Compound, Space group, Theory, Result
HfZnN₂, "P3m1, #156", r2SCAN+rVV10, crystal density 9.43 g/cm^3; energy relative to competing phases -67 meV per atom; cohesive energy (E_coh) 5.74 eV/atom
alpha-P₄S₅, -, r²SCAN, G-modulus 4 GPa; tensile modulus 10 GPa
AlFeHf, "Amm2, #38", r²SCAN, compression modulus 135 GPa
Pd₄Zr₃, "R-3, #148", r²SCAN, ΔEf -0.72 eV/atom